| Crystal | Space group | Case | Method | Remark | Result |
|---|---|---|---|---|---|
| polar orthorhombic (Pca21) Hf0.5Zr0.5O2 with La on 6.25% of the cation sites, Ce on 3.12% of the cation sites and compensating vacancies on 1.56% of the O sites | - | stress-free, one quasi-random Zr15Hf14La2CeO63 cell, uniform polarization reversal with the polar and spacer layers swapping roles | r2SCAN+rVV10 | this method missed its lab check; real films switch at far lower fields | intrinsic Ec from the steepest slope of the path (forward) 9.8 MV/cm; theoretical intrinsic coercivity from the steepest slope of the polarization-reversal path, backward 8.1 MV/cm |
| reaction IrCp(CO)2* → Ir(CO)2* + (Cp)* on Ir(211) precovered with 7.7 O per nm² | - | in-plane cell area 1.82 nm² | RPBE//rev-vdW-DF2 | the barrier may be too high, as the path starts above the reactants' lowest state; no saddle was found on the path | maximum energy along the proposed reaction path, relative to the gas-phase reactant 1.15 eV |
| gaseous RhCp(vtms)(CO) | - | name: carbonyl(cyclopentadienyl)(vinyltrimethylsilane)rhodium | G0W0@ωB97X-D3(BJ)//ωB97X-D3(BJ) | not checked against measurements | vertical ionization energy from occupied level 1 (counted from the HOMO, degenerate levels as one) 7.4 eV; vertical ionization energy from occupied level 2 (counted from the HOMO, degenerate levels as one) 8.2 eV; vertical ionization energy from occupied level 3 (counted from the HOMO, degenerate levels as one) 8.9 eV; vertical ionization energy from occupied level 4 (counted from the HOMO, degenerate levels as one) 9.3 eV; vertical ionization energy from occupied level 5 (counted from the HOMO, degenerate levels as one) 9.3 eV; vertical ionization energy from occupied level 6 (counted from the HOMO, degenerate levels as one) 10.4 eV |
| amorphous indium-zinc oxide (1:5 In:Zn) | - | Zn atom (bonded to 4 O; 2.72 Å from the defect) at an O vacancy holding one H (charge +1; as H on metal; the missing O was bonded to 1 In and 3 Zn; nearest metals Zn at 2.0 Å, Zn at 2.2 Å, In at 2.6 Å, Zn at 2.7 Å and Zn at 3.2 Å) | LAK on r2SCAN geometries | such values missed their lab check; a learned potential made the glass | nuclear quadrupole coupling constant C_Q of ⁶⁷Zn 37.4 MHz |
| iridium interstitial in amorphous ZrSiO4 | - | 0 charge state, average over supercells | r2SCAN meta-GGA | a learned potential made the glass | q_Bader(Ir) at the migration saddle 0.19 e; total spin moment at the transition state (TS) of the hop 1 Bohr magnetons; minimum Ir–neighbour separation at the saddle point of the migration path 2.06 Å; distortion energy of the amorphous matrix at the saddle point for migration 1.01 eV |
| polar orthorhombic (Pca21) Hf0.5Zr0.5O2 with Ba on 6.25% of the cation sites and compensating vacancies on 3.12% of the O sites | - | Hf15Zr15Ba2O62 SQS (one configuration), (001) film strained biaxially by -2%, collective polarization reversal, anions crossing the cation planes, Pbcm-mediated | HSE06 on r2SCAN+rVV10 geometries | not checked against measurements | activation barrier for ferroelectric switching 128.7 meV per formula unit |
| association complex formed by Al(C2H5)F2 and Zn(C2H5)2 in the gas phase before they exchange ligands to yield Al(C2H5)2F and Zn(C2H5)F | - | spin singlet | ωB97M-V//ωB97X-D3(BJ) | not checked against measurements | ΔH_298 with respect to the isolated reactants -70.6 kJ mol⁻¹ |
| sapphire (Al2O3) | - | sodium at the aluminum position, charge 0, spin 1, about C1 symmetry, nucleus: O with 4 Al at 1.87 to 2.03 Å, 2.18 Å from the atom with the most spin | r2SCAN on HSE06 geometries | - | quadrupolar coupling constant χ of oxygen-17 -4.56 MHz; spin density integrated over the atom's Voronoi cell 0.266 electrons |
| monoclinic ZrO2 | P21/c | Ti on Zr's site, charge -1, spin 1/2, about C1 symmetry, nucleus: Zr with 7 O at 2.06 to 2.29 Å, 3.43 Å from the atom with the most spin | PBEsol on HSE06 geometries | not checked against measurements | e²qQ/h (⁹¹Zr) -19.4 MHz |
| amorphous InGaZnO4 with 6.9 OH per nm² | - | N atom (in C7H12NOZr; bonded to 2 C and Zr, and to Ga of the surface) of the adsorbed product of the step O-Zr(C5H5)(NMe2)2* + H2O → O-Zr(C5H5)(NMe2)(OH)* + HNMe2 (earlier: ZrCp(NMe2)3 binds at O-H and loses NMe2 as HNMe2), coverage 0.86 per nm² | r2SCAN ΔSCF on r2SCAN+rVV10 geometries | not checked against measurements; one small patch, and a learned potential made the glass; the surface is metastable, as it has a lower form; the product may have lower forms | ΔBE N 1s vs. isolated ZrCp(NMe2)3 molecule (N bonded to 2 C and Zr, 3-atom average) 0.55 eV; initial-state part of the N 1s shift (relative to N bonded to 2 C and Zr in gaseous ZrCp(NMe2)3, a mean over 3 such atoms) 1.37 eV; final-state (screening) part of the N 1s shift (relative to N bonded to 2 C and Zr in gaseous ZrCp(NMe2)3, a mean over 3 such atoms) -0.82 eV |
| clean β-Ga2O3(010) surface | - | surface O atom (bonded to H and 2 Ga; level with the adsorbate-free surface's top heavy atom) beside reacted HBr (split into Br (on Ga) and H (on O)), coverage = 0.73/nm2 | HSE06 ΔSCF on r2SCAN+rVV10 geometries | its lab check passed, but had no case like this; the surface is metastable, as it has a lower form; other products may be lower | O 1s core-level binding energy (CLBE, from the surface's pre-adsorption vacuum level, aligned to one measured peak) 538.61 eV; ΔBE(O 1s) vs. the substrate peak 2.32 eV |
| ZrSiO4 | I4_1/amd | silicon vacancy, μ_tot(q = -1) = 1 μB, μ_tot(q = -2) = 0 μB, q = -2 in a metastable atomic configuration | DD-r2SCAN | one charge is never the lowest (negative U) | (2−/1−) charge transition level above the VBM 4.49 eV; (2−/1−) charge transition level below the CBM 3.19 eV |
| gaseous Cr(C2Me2)(CO)3 | - | name: (2-butyne)tricarbonylchromium | ωB97M-V//ωB97X-D3(BJ) | not checked against measurements; a ground state's spin is unsure | adiabatic electron affinity 1.69 eV |
| amorphous In-Ga oxide (In:Ga = 1:2) | - | In atom (bonded to 7 O; 3.36 Å from the defect) at an O vacancy holding two H (charge +2; as one H on metal and a hydroxyl; the missing O was bonded to 1 In and 2 Ga; nearest metals Ga at 1.9 Å, In at 2.2 Å, Ga at 2.5 Å, Ga at 2.8 Å and Ga at 3.6 Å) | HSE06 on r2SCAN geometries | such values missed their lab check, which had only other elements; a learned potential made the glass | ¹¹⁵In nuclear quadrupole coupling constant (C_Q) 286 MHz |
| Si | Fd-3m | substitutional Hf on the Si site at the 30° Shockley partial dislocation, Burgers vector 1/6⟨112⟩, line along ⟨110⟩, glide plane (111), core structure: glide set, with its core atoms paired along the line, one defect per 15.4 Å of line | HSE06 on r2SCAN geometries | not checked against measurements | most stable charge state at the dislocation core with the Fermi level at mid-gap 0.00 e; stable q (bulk site, EF − EV = Eg/2) 0.00 e |
| unsupported 6-cation-layer Hf0.5Zr0.5O2 (-111) slab cleaved from the monoclinic P21/c phase | - | Hf and Zr in alternate planes, with 2 H2O taken up on each face, doped with 1 Ti for Hf per 44 Å² cell, dopants in the second cation layer at the face with the higher vacuum level before doping | one-shot HSE06 on r2SCAN+rVV10 orbitals and geometries | the same calculation in r2SCAN+rVV10 missed its lab check | titanium segregation energy E_seg (zero at mid-film, negative = more stable) 0.004 eV per Ti |
| Cu at the Σ = 19 (331)[1-10] symmetric tilt boundary in face-centered cubic Al | - | solute coverage 1.15 atoms/nm² | r2SCAN meta-GGA | this method missed its lab check | most negative segregation energy among the sites, from the most stable site in bulk Al (negative = attractive) -0.35 eV |
| the gas-phase ligand exchange SiH(CH2CH3)(CH3)2 + Zn(C2H5)2 → SiH(CH2CH3)2(CH3) + Zn(C2H5)(CH3) | - | - | ωB97M-V//ωB97X-D3(BJ) | not checked against measurements | activation enthalpy ΔH‡ at 298 K for the singlet pathway from isolated reactants 181.9 kJ mol⁻¹ |
| pristine Co(0001) | - | N atom (bonded to N) of intact adsorbed N2, coverage = 1.19/nm2 | r2SCAN ΔSCF on r2SCAN+rVV10 geometries | not checked against measurements | N 1s XPS BE shift (ref. N bonded to N in N2 gas, adsorbate-free surface WF added) -6.05 eV; initial-state component of the N 1s binding-energy shift with respect to N bonded to one other N in the free N2 molecule (vacuum-referenced by adding the adsorbate-free surface's work function) 0.01 eV; core-hole relaxation part of the work-function-corrected ΔEB(N 1s) w.r.t. N bound to a neighbouring N in gas-phase N2 (adsorbate-free surface's φ added) -6.06 eV |
| wurtzite GaN | P6_3mc | beryllium–vacancy complex (Be(Ga)–V(N)), μ_tot(q = +1) = 1 μB, μ_tot(q = 0) = 0 μB | DD-r2SCAN | one charge is never the lowest (negative U) | mass-weighted structural difference ΔQ = (Σ mi ΔR_i²)^½ between charge states +1 and 0 3.62 amu^½ Å; largest single-atom relaxation between charge states +1 and 0 0.24 Å |
| a-SiO2 slab carrying 1.4 free OH per nm² of surface | - | etch step (*O)2SiF2 + H2O(g) → (*O)SiF2(OH) + *OH (H2O breaking the Si-O back bond; once the site has reacted with 1 HF), at the Si atom initially bonded to two F (1.58, 1.58 Å) and two O (1.59, 1.61 Å), 1.61 Å bond cleaved, 1.45 nm² surface cell | RPBE//r2SCAN+rVV10 | not checked against measurements; one patch of a glass that a learned potential made; one site of one small amorphous model; the surface is metastable, as it has a lower form | energy change on adsorption of the intact reactant (negative if bound) 0.17 eV; energy of reaction (infinitely separated reactants to product) -0.45 eV |
| monoclinic HfO2 | P2_1/c | sulfur–silicon complex (S(O)–Si(Hf)), charge -1, spin 1/2, on the O site with 4 Hf at a mean 2.20 Å, about C1 symmetry, nucleus: S with 1 Si at 2.26 Å and 3 Hf at 2.46 to 2.50 Å, part of the defect, 2.26 Å from the atom with the most spin | HSE06 hybrid DFT | this charge is never the stable one | ³³S NQCC -12.9 MHz; quadrupole asymmetry parameter 0.13; spin density integrated over the atom's Voronoi cell 0.143 electrons; l = 0 projected spin population in the atom's PAW sphere 0.023 electrons; Np↑ − Np↓ in the atom's PAW sphere 0.029 electrons; integrated d spin density inside the atomic PAW sphere 0.025 electrons |
| reaction SiH3Cl* → SiH2Cl* + H* on Si-terminated tetragonal MoSi2(112) precovered with 1.8 C6H6 per nm² | - | in-plane cell area 1.65 nm² | optB88-vdW//rev-vdW-DF2 | the same calculation in rev-vdW-DF2 missed its lab check on clean surfaces' barriers; an adsorbed state may be short-lived; DFT didn't follow the whole path | activation energy of the reverse reaction from the separately adsorbed products 1.13 eV |
| near-interfacial nitrogen vacancy in the Si3N4/Si(111) system | - | distance to interface 1 = 3.2 Å, in a-Si3N4, Si coordination number 3 | TASK | one site in one model; the same calculation in HSE06 missed its lab check | +1/0 trap level above the silicon valence band edge 0.07 eV; 0/-1 trap level above the silicon valence band edge 0.67 eV |